| formula | space group | theory | remark | result |
|---|---|---|---|---|
| K2Na3GaBr6 | C2/m, no. 12 | r2SCAN+rVV10 | - | hull distance 55 meV per atom; cohesive energy of the solid 3.05 eV atom⁻¹; theoretical density 3.28 g cm⁻³ |
| hedenbergite (CaFeSi2O6) | - | GW (G0W0 from r2SCAN) | - | computed E_g 3.12 eV |
| AuAsF6 | C2/c, no. 15 | r²SCAN | elastically unstable | theoretical density 5.47 g cm⁻³ |
| Zr4FeRh | I422, no. 97 | r²SCAN | - | Zr 4d partial density of states at the Fermi level per eV per Zr atom 1.00; Fe 3d partial density of states at the Fermi level per eV per Fe atom 0.61; Rh 4d partial density of states at the Fermi level per eV per Rh atom 0.26 |